Calculated properties

| Crystal | Space group | Method | Result |
|---|---|---|---|
| BaLaCu<sub>2</sub>Ge<sub>2</sub> | P-3m1, trigonal | DFT-r2SCAN | ε<sub>2</sub> at 0.5 eV excluding the intraband (Drude) term 24; ε<sub>2</sub> at 0.75 eV excluding the intraband (Drude) term 31; ε<sub>2</sub> at 1 eV excluding the intraband (Drude) term 29; ε<sub>2</sub> at 1.25 eV excluding the intraband (Drude) term 25; ε<sub>2</sub> at 1.5 eV excluding the intraband (Drude) term 17; ε<sub>2</sub> at 2 eV excluding the intraband (Drude) term 7.7 |
| Pd<sub>6</sub>Au<sub>5</sub>Al | Cmmm, orthorhombic | DFT-r2SCAN | ε<sub>2</sub> at 3 eV excluding the intraband (Drude) term 9.5; ε<sub>2</sub> at 5 eV excluding the intraband (Drude) term 4.9 |
| Ga3Bi | Pm-3m | DFT-r2SCAN | ε<sub>2</sub> at 3 eV excluding the intraband (Drude) term 14; ε<sub>2</sub> at 5 eV excluding the intraband (Drude) term 2.2 |
| La<sub>3</sub>Rh<sub>4</sub>Sn<sub>13</sub> | Pm-3n, cubic | DFT-r2SCAN | ε<sub>2</sub> at 3 eV excluding the intraband (Drude) term 20; ε<sub>2</sub> at 5 eV excluding the intraband (Drude) term 7.9 |
| Tm6FeSb2 | P-62m | r²SCAN+rVV10 | ε<sub>2</sub> at 3 eV excluding the intraband (Drude) term 13; ε<sub>2</sub> at 5 eV excluding the intraband (Drude) term 8.4 |
| Y<sub>2</sub>Ni<sub>2</sub>Pd | Immm, orthorhombic | DFT-r2SCAN | ε<sub>2</sub> at 3 eV excluding the intraband (Drude) term 13; ε<sub>2</sub> at 5 eV excluding the intraband (Drude) term 6.0 |
| Sc<sub>4</sub>GeSbTe<sub>2</sub> | P2/m, monoclinic | DFT-r2SCAN | ε<sub>2</sub> at 0.5 eV excluding the intraband (Drude) term 1.1; ε<sub>2</sub> at 0.75 eV excluding the intraband (Drude) term 2.0; ε<sub>2</sub> at 1 eV excluding the intraband (Drude) term 6.3; ε<sub>2</sub> at 1.25 eV excluding the intraband (Drude) term 10; ε<sub>2</sub> at 1.5 eV excluding the intraband (Drude) term 12; ε<sub>2</sub> at 2 eV excluding the intraband (Drude) term 14 |
| LaMgPd<sub>4</sub>Zn<sub>2</sub> | R-3m, rhombohedral | DFT-r2SCAN | ε<sub>2</sub> at 3 eV excluding the intraband (Drude) term 9.2; ε<sub>2</sub> at 5 eV excluding the intraband (Drude) term 4.6 |
| V<sub>2</sub>CP MAX phase | - | DFT-r2SCAN | ε<sub>2</sub> at 0.5 eV excluding the intraband (Drude) term 34; ε<sub>2</sub> at 0.75 eV excluding the intraband (Drude) term 32; ε<sub>2</sub> at 1 eV excluding the intraband (Drude) term 44; ε<sub>2</sub> at 1.25 eV excluding the intraband (Drude) term 39; ε<sub>2</sub> at 1.5 eV excluding the intraband (Drude) term 28; ε<sub>2</sub> at 2 eV excluding the intraband (Drude) term 20 |
| silver subfluoride (Ag<sub>2</sub>F) | - | DFT-r2SCAN | ε<sub>2</sub> at 3 eV excluding the intraband (Drude) term 4.9; ε<sub>2</sub> at 5 eV excluding the intraband (Drude) term 3.1 |
| FeRuIrGa | F-43m, cubic | DFT-r2SCAN | ε<sub>2</sub> at 0.5 eV excluding the intraband (Drude) term 16; ε<sub>2</sub> at 0.75 eV excluding the intraband (Drude) term 18; ε<sub>2</sub> at 1 eV excluding the intraband (Drude) term 15; ε<sub>2</sub> at 1.25 eV excluding the intraband (Drude) term 9.5; ε<sub>2</sub> at 1.5 eV excluding the intraband (Drude) term 14; ε<sub>2</sub> at 2 eV excluding the intraband (Drude) term 29 |
| Ba<sub>2</sub>Au<sub>4</sub>Ga<sub>3</sub>Sn | P-4m2, tetragonal | DFT-r2SCAN | ε<sub>2</sub> at 3 eV excluding the intraband (Drude) term 6.4; ε<sub>2</sub> at 5 eV excluding the intraband (Drude) term 6.4 |